Computed values

When the Al_Co defect in Hf3RhCo2 (P4/mmm) (substituted fraction x = 1/8) is calculated with DFT-PBEsol (remark: doubtful), the total magnetic moment per cell is 0.750 Bohr magnetons and the maximum spin magnetic moment on a single atom is 0.811 Bohr magnetons. When a neutral Cs vacancy in Cs2LuAgBr6 (Fm-3m) (30-atom cell) is calculated with optB88-vdW (remark: doubtful: the moment doesn't fit the electron count, so bands are partly filled on this k-mesh), the total magnetic moment per cell is 0.629 Bohr magnetons and the maximum spin magnetic moment on a single atom is 0.057 Bohr magnetons. When the neutral V_Si defect in Ge2Si (P31m) (supercell of 36 atoms) is calculated with DFT-PBEsol (remark: doubtful), the total magnetic moment per cell is 0.500 Bohr magnetons and the maximum spin magnetic moment on a single atom is 0.092 Bohr magnetons. We ran mBEEF on the neutral V_Cd defect (site 3 of 8) in Cd8S4SeTe3 (P1) (supercell of 32 atoms) (remark: doubtful: the moment doesn't fit the electron count, so bands are partly filled on this k-mesh) and found that its total magnetic moment per cell is 0.667 Bohr magnetons and its maximum spin magnetic moment on a single atom is 0.187 Bohr magnetons. When the B_Se defect in beta-GaSe (substituted fraction x = 1/16) is calculated with r2SCAN+D3(BJ)-ATM (remark: doubtful: the moment doesn't fit the electron count, so bands are partly filled on this k-mesh), the total magnetic moment per cell is 0.842 Bohr magnetons and the maximum spin magnetic moment on a single atom is 0.076 Bohr magnetons. When the neutral V_Sr defect (5-fold site) in Sr2ScO3F (P4/nmm) (supercell of 28 atoms) is calculated with DFT-r2SCAN, the total magnetic moment per cell is 2 Bohr magnetons and the maximum spin magnetic moment on a single atom is 0.289 Bohr magnetons. When a neutral Sc vacancy in Y4Sc2O9 (C2/m) (30-atom cell) is calculated with DFT-PBEsol, the total magnetic moment per cell is 1 Bohr magnetons and the maximum spin magnetic moment on a single atom is 0.301 Bohr magnetons. When the neutral V_As defect (site 3 of 4) in In7GaP2As6 (Pmm2) (supercell of 32 atoms) is calculated with SOGGA (remark: doubtful), the total magnetic moment per cell is 0.481 Bohr magnetons and the maximum spin magnetic moment on a single atom is 0.057 Bohr magnetons.